First-principles data

With r2SCAN+DMFT at 600 K with a fixed double counting, paramagnetic, we obtain for Fe$_{2}$RuAl$_{3}$ [No. 123] (double counting: fixed, bands: r2scan, kelvin: 600) a paramagnetic DMFT band gap of 0.0 eV, a largest PM-state long-lived site magnetic moment along one axis calculated with DMFT of 0.88 μB and a maximum DMFT instantaneous local moment √⟨m_z²⟩ of 1.83 μB.

Calculations on CaYCo2N2 [P-4m2] with r²SCAN yield a shear modulus of 70 GPa and a Young's modulus (Y) of 178 GPa.

Calculations on CoAl2TiO6 [R-3m] with r2SCAN+U yield a V/N of 11 Å³/atom.

With r²SCAN, we obtain for Sr4Mo4O11 [C2/m] a largest local moment of 0.86 μB, a saturation magnetization of 0.00 T and an absolute spin polarisation at the Fermi level of 0.00 %.

With r²SCAN, we obtain for Ti$_{5}$Si$_{2}$O [No. 11] a V/N of 14 Å³/atom.

Calculations on BaIrO4 [P-1] with r²SCAN yield a ΔE$_{f}$ of -1.6 eV atom⁻¹.

Calculations on LaAg$_{3}$SnO$_{5}$ [No. 3] with r2SCAN+rVV10 yield a ΔE$_{f}$ of -1.6 eV atom⁻¹.

Calculations on HgReCl$_{6}$ [No. 163] with r2SCAN+rVV10 yield a largest local moment of 1.75 μB, a saturation magnetization of 0.00 T and an energy gain of the FM state over the most stable alternative spin configuration of -40 meV per magnetic atom.

With diffusion Monte Carlo on cohesion (with LDA's fixed nodes, against r2SCAN+rVV10), we obtain for B$_{2}$SF$_{4}$ [No. 5] a diffusion Monte Carlo correction to the cohesive energy of -0.07 eV atom⁻¹.

Calculations on RuIrO$_{5}$ [No. 31] with r2SCAN+rVV10 yield a magnetization M of 0.0 μ_B/atom.

With r²SCAN, we obtain for the (310) face of Mn$_{3}$Pd$_{4}$In [No. 51] a specific surface energy of 1.4 J m-2.

Calculations on Ni$_{2}$NbSi [No. 164] with r²SCAN yield a calculated energy gap of 0.0 eV.